Computed values

Task: estimate the PBEsol result for Cd₂SSe (P3m1).
Answer: lowest optical phonon at the zone centre (negative if imaginary) 36.99 cm⁻¹